{"formula": "EtCOOH adsorbed on bare CoSi2(111), ending in a Si-Co-Si trilayer", "case": "undissociated, 0.91 molecules/nm²", "xc": "r2SCAN+rVV10", "remark": "at best metastable, as a reacted form is lower in r2SCAN+rVV10", "shortest O_ads–Si_surf bond distance [Å]": 1.81, "largest change in C–O bond distance upon adsorption [Å]": -0.069, "largest change in O–H bond distance upon adsorption [Å]": 0.058, "largest adsorption-induced change in C-C bond length [Å]": -0.014}
{"formula": "hexafluoroacetylacetone (enol) adsorbed on bare NiSi(010), in the setting Pnma, whose b is the shortest axis", "case": "undissociated, 0.89 molecules/nm²", "xc": "vdW-DF2", "remark": "the thin slab distorts; the surface is metastable, as it has a lower form", "shortest O_ads–Si_surf bond distance [Å]": 1.80}
{"formula": "SiH2OH on Si-terminated hexagonal MoSi2(10-11)", "xc": "rev-vdW-DF2", "remark": "the surface itself rearranges; some starts fell apart, so it may be short-lived", "smallest bond length between O of the adsorbate and Si of the surface [Å]": 1.85, "smallest bond length between Si of the adsorbate and Mo of the surface [Å]": 2.47, "shortest bond from adsorbate Si to surface Si [Å]": 2.65, "smallest bond length between H of the adsorbate and Mo of the surface [Å]": 1.92, "O–H bond length in the adsorbate [Å]": 0.99, "O–Si bond length in the adsorbate [Å]": 1.86}
{"formula": "acetic acid adsorbed on dried amorphous SiO2, with strained, exposed Si and 1.4 free OH per nm²", "case": "undissociated, 0.69 molecules/nm²", "xc": "r2SCAN+rVV10", "remark": "one small patch, and a learned potential made the glass; the surface is metastable, as it has a lower form; at best metastable, as a reacted form is lower in r2SCAN+rVV10", "shortest O_ads–Si_surf bond distance [Å]": 1.79, "shortest O-H···O hydrogen bond length, from the adsorbate's H to the acceptor [Å]": 1.42, "largest change in O–H bond distance upon adsorption [Å]": 0.097, "largest change in C–O bond distance upon adsorption [Å]": -0.078, "largest adsorption-induced change in C-C bond length [Å]": -0.017}